Calculated properties

(0001) face of beta-Si3N4 bearing 6.0 fluorine atoms and 6.0 NH per square nanometer, etch step (*N)SiF3 + Cl(g) → *N• + SiClF3(g) (Cl• breaking the last Si-N back bond, from the Si side; once the site has reacted with 2 HF), 1.50 nm² supercell by transition-state theory on HSE06-D3(BJ)//r²SCAN+rVV10 with a CCSD(T) cluster correction (remark: this method missed its lab check on barriers; semilocal DFT tends to lower or remove radicals' barriers; without the halogen atom's spin-orbit coupling) → log10 of the reaction rate per free site (s⁻¹) from the gas at 1 Torr and 25 °C -6.7, log10 of the reaction rate per free site (s⁻¹) from the gas at 1 Torr and 250 °C -2.3, log10 of the reaction rate per free site (s⁻¹) from the gas at 1 Torr and 600 °C 0.1
am-SiO2 with 4.1 F per nm² of surface, ligand transfer F* + Zn(CH3)2 → CH3* + ZnF(CH3), which hands CH3 to a top Si atom (originally bonded to 3 O and 1 F), 1.45 nm² supercell by transition-state theory on ωB97M-V//r²SCAN+rVV10 (remark: r2SCAN+rVV10 missed its lab check on barriers; one patch of a glass that a learned potential made; the surface is metastable, as it has a lower form) → log10 of the reaction rate per free site (s⁻¹) from the gas at 1 Torr and 150 °C -13.0, log10 of the reaction rate per free site (s⁻¹) from the gas at 1 Torr and 250 °C -10.3, log10 of the reaction rate per free site (s⁻¹) from the gas at 1 Torr and 350 °C -8.4, log10 of the rate coefficient in s⁻¹ for crossing the activation barrier from the adsorbed state, 150 °C -6.5, log10 of the rate coefficient in s⁻¹ for crossing the activation barrier from the adsorbed state, 250 °C -3.0, log10 of the rate coefficient in s⁻¹ for crossing the activation barrier from the adsorbed state, 350 °C -0.7
bare Si(111), with adatoms and rest atoms (2×2), etch step PF3(g) → F (on 1 Si) + PF2 (on 1 Si), with the surface's Si-Si and Si-Si parted, and Si-Si formed (PF3 breaking its P-F bond), 1.54 nm² cell by transition-state theory on RPBE//r²SCAN+rVV10 (remark: not checked against measurements; a lower path may exist) → log10 of the reaction rate per free site (s⁻¹) from the gas at 1 Torr and 25 °C -16.7, log10 of the reaction rate per free site (s⁻¹) from the gas at 1 Torr and 250 °C -8.8, log10 of the reaction rate per free site (s⁻¹) from the gas at 1 Torr and 600 °C -4.3
Ge(111), with one H on each top Ge atom, etch step (*Ge)SiI3 + H2O(g) → *GeH + SiI3(OH)(g) (H2O breaking the last Si-Ge back bond), 1.25 nm² cell by transition-state theory on RPBE//r²SCAN+rVV10 (remark: r2SCAN+rVV10 missed its lab check on barriers) → log10 of the reaction rate per free site in s⁻¹ from the gas phase at 1 Torr and 25 °C -23.6, log10 of the reaction rate per free site in s⁻¹ from the gas phase at 1 Torr and 250 °C -12.5, log10 of the reaction rate per free site in s⁻¹ from the gas phase at 1 Torr and 600 °C -6.5